Simulation summary

Q: What does r2SCAN+rVV10 give for AlMe3 adsorbed on amorphous SiO2 with 4.1 OH per nm² (adsorbed as the whole molecule, 0.69 per square nanometre) (remark: this method missed its lab check; one small patch, and a learned potential made the glass; counts from the monomer, though the vapour can be largely dimers; the surface is metastable, as it has a lower form; at best metastable, as a reacted form is lower in r2SCAN+rVV10)?
A: The adsorption energy (negative if bound) is -1.15 eV.

Task: estimate the RPBE-D3//r2SCAN+rVV10 result for CH₂F₂ on Si(100)-(2×1) where every dimer carries one OH on one atom and one H on the other, the OH always on the same side of the row (adsorbed as the whole molecule, 0.85 per square nanometre) (remark: not checked against measurements).
Answer: adsorption energy (negative if bound) -0.21 eV